With PET-OMat-S (machine-learned potential), we obtain for Nb3Pd in Pm-3n a polycrystalline shear modulus in the Voigt-Reuss-Hill approximation of 56.05 GPa, a Young's modulus (Voigt–Reuss–Hill average) of 151.6 GPa, an elastic tensor component C11 of 290.4 GPa, an elastic tensor component C12 of 112.0 GPa, an elastic tensor component C44 of 40.70 GPa and a Poisson's ratio (Voigt–Reuss–Hill average) of 0.353.

Calculations on Ta2MoW3 in Cmmm with MACE-MPA-0 (machine-learned potential) yield a polycrystalline shear modulus in the Voigt-Reuss-Hill approximation of 113.3 GPa, a Young's modulus (Voigt–Reuss–Hill average) of 304.1 GPa, a Poisson's ratio (Voigt–Reuss–Hill average) of 0.342, a speed of sound (longitudinal, polycrystalline) of 5.304 km/s, a transverse elastic wave velocity in the polycrystal of 2.600 km/s and an elastic Debye temperature θD of 340.3 K.

With PBEsol, we obtain for hexagonal CaMoN2 in No. 194 a polycrystalline shear modulus in the Voigt-Reuss-Hill approximation of 162.4 GPa, a Young's modulus (Voigt–Reuss–Hill average) of 396.5 GPa, an elastic tensor component C11 of 441.5 GPa, an elastic tensor component C12 of 154.8 GPa, an elastic tensor component C13 of 109.1 GPa and an elastic tensor component C33 of 503.2 GPa.

Calculations on orthorhombic B5N3P2 in No. 44 with PET-OMAD-S (machine-learned potential) yield a polycrystalline shear modulus in the Voigt-Reuss-Hill approximation of 211.6 GPa, a Young's modulus (Voigt–Reuss–Hill average) of 493.9 GPa, a Poisson's ratio (Voigt–Reuss–Hill average) of 0.167, a Vickers hardness (empirical model) of 31.95 GPa, a speed of sound (longitudinal, polycrystalline) of 12.63 km/s and a transverse elastic wave velocity in the polycrystal of 7.987 km/s.

With MACE-MPA-0 (machine-learned potential), we obtain for monoclinic CsMgAuSeS in No. 12 a polycrystalline shear modulus in the Voigt-Reuss-Hill approximation of 6.71 GPa, a Young's modulus (Voigt–Reuss–Hill average) of 17.51 GPa, a Γ-point frequency of the computational cell's topmost phonon branch of 323.9 cm⁻¹, a ΔE_mix vs. Cmme CsMgAuS2 and Cmme CsMgAuSe2 of -1.712 meV atom⁻¹, a Poisson's ratio (Voigt–Reuss–Hill average) of 0.304 and a speed of sound (longitudinal, polycrystalline) of 2.175 km/s.

With PET-MAD-S 1.6 (machine-learned potential), we obtain for hexagonal KYPo2 in No. 194 a polycrystalline shear modulus in the Voigt-Reuss-Hill approximation of 16.83 GPa, a Young's modulus (Voigt–Reuss–Hill average) of 42.63 GPa, an elastic tensor component C11 of 54.72 GPa, an elastic tensor component C12 of 21.70 GPa, an elastic tensor component C13 of 18.75 GPa and an elastic tensor component C33 of 47.02 GPa.

Calculations on ScCu4In in F-43m with r2SCAN yield a polycrystalline shear modulus in the Voigt-Reuss-Hill approximation of 66.87 GPa, a Young's modulus (Voigt–Reuss–Hill average) of 170.5 GPa, an elastic tensor component C11 of 199.9 GPa, an elastic tensor component C12 of 89.16 GPa, an elastic tensor component C44 of 75.87 GPa and a Poisson's ratio (Voigt–Reuss–Hill average) of 0.275.

With r²SCAN+D3(BJ), we obtain for monoclinic ZrSn2Se6 in No. 12 a polycrystalline shear modulus in the Voigt-Reuss-Hill approximation of 18.39 GPa, a Young's modulus (Voigt–Reuss–Hill average) of 46.15 GPa and a Poisson's ratio (Voigt–Reuss–Hill average) of 0.255.

With PET-MAD-S 1.6+D3(BJ) (machine-learned potential), we obtain for tetragonal Ga2Al4P3Bi3 in No. 115 a polycrystalline shear modulus in the Voigt-Reuss-Hill approximation of 31.74 GPa, a Young's modulus (Voigt–Reuss–Hill average) of 80.91 GPa, an elastic tensor component C11 of 104.5 GPa, an elastic tensor component C12 of 28.90 GPa, an elastic tensor component C13 of 44.70 GPa and an elastic tensor component C33 of 92.85 GPa.

With PBEsol, we obtain for HgSO4 in Pmn21 a polycrystalline shear modulus in the Voigt-Reuss-Hill approximation of 20.01 GPa, a Young's modulus (Voigt–Reuss–Hill average) of 54.58 GPa, a Poisson's ratio (Voigt–Reuss–Hill average) of 0.364, a speed of sound (longitudinal, polycrystalline) of 3.821 km/s and a transverse elastic wave velocity in the polycrystal of 1.768 km/s.

Calculations on rhombohedral AuGeAs in No. 160 with PBEsol yield a polycrystalline shear modulus in the Voigt-Reuss-Hill approximation of 26.99 GPa, a Young's modulus (Voigt–Reuss–Hill average) of 70.82 GPa, an elastic tensor component C11 of 86.44 GPa, an elastic tensor component C12 of 21.77 GPa and an elastic tensor component C13 of 36.15 GPa.

Calculations on monoclinic BeMn3Se4 in No. 8 with SevenNet-0+D3(BJ) (machine-learned potential) (remark: doubtful) yield a polycrystalline shear modulus in the Voigt-Reuss-Hill approximation of 15.64 GPa, a Young's modulus (Voigt–Reuss–Hill average) of 41.43 GPa, a Γ-point frequency of the computational cell's topmost phonon branch of 495.1 cm⁻¹, a Poisson's ratio (Voigt–Reuss–Hill average) of 0.325, a speed of sound (longitudinal, polycrystalline) of 3.638 km/s and a transverse elastic wave velocity in the polycrystal of 1.853 km/s.

With PET-OMAD-S (machine-learned potential), we obtain for In3Ga2Sb5 in R3m a polycrystalline shear modulus in the Voigt-Reuss-Hill approximation of 21.60 GPa, a Young's modulus (Voigt–Reuss–Hill average) of 55.62 GPa, an elastic tensor component C11 of 75.18 GPa, an elastic tensor component C12 of 27.49 GPa, an elastic tensor component C13 of 26.22 GPa and an elastic tensor component C33 of 82.54 GPa.

With PET-MAD-S 1.6 (machine-learned potential), we obtain for hexagonal HfZrNbN3 in No. 187 a polycrystalline shear modulus in the Voigt-Reuss-Hill approximation of 177.8 GPa, a Young's modulus (Voigt–Reuss–Hill average) of 427.2 GPa, an elastic tensor component C11 of 486.3 GPa, an elastic tensor component C12 of 130.2 GPa, an elastic tensor component C13 of 91.96 GPa and an elastic tensor component C33 of 542.0 GPa.

With LDA, we obtain for trigonal InGa3P3Sb in No. 156 a polycrystalline shear modulus in the Voigt-Reuss-Hill approximation of 38.54 GPa, a Young's modulus (Voigt–Reuss–Hill average) of 97.99 GPa, an elastic tensor component C11 of 124.2 GPa, an elastic tensor component C12 of 51.56 GPa, an elastic tensor component C13 of 33.79 GPa and an elastic tensor component C33 of 156.6 GPa.

Calculations on NiFeS2 in P-4m2 with r²SCAN+rVV10 (remark: doubtful) yield a polycrystalline shear modulus in the Voigt-Reuss-Hill approximation of 15.50 GPa, a Young's modulus (Voigt–Reuss–Hill average) of 39.90 GPa, a Γ-point frequency of the computational cell's topmost phonon branch of 358.9 cm⁻¹ and a Poisson's ratio (Voigt–Reuss–Hill average) of 0.287.